Simulation summary

When In2Al2As3P [No. 38] is calculated with HSEsol (remark: doubtful: it includes the strain energy of another functional's geometry), the energy relative to the Fmm2 order is 2.779 meV/atom.

We ran LAK on WMo3N4 [No. 187] (remark: doubtful: it includes the strain energy of another functional's geometry) and found that its energy relative to the Fmm2 order is -0.522 meV/atom.

We ran LAK on Nb2WCrN4 [No. 38] (remark: doubtful: it includes the strain energy of another functional's geometry) and found that its energy relative to the Fmm2 order is -13.85 meV/atom.